[revPBE] NaCuSe (100) in P4/nmm, 6.0 Å slab: calculated lowest direct band-gap energy E_dir = 0.412 eV
[PBE0@PBE] InAs, (110)-oriented film, ≈11 Å thick, As → Sb substitution at the outermost As sites: calculated lowest direct band-gap energy E_dir = 1.552 eV
[HSE06@PBE] CuPt-ordered In2PAs in R3m: calculated lowest direct band-gap energy E_dir = 0.729 eV
[HSE06@PBE] ordered Cd₀.₂₅Hg₀.₂₅Zn₀.₅S (11-20) in P3m1, 4.0 Å slab: calculated lowest direct band-gap energy E_dir = 3.155 eV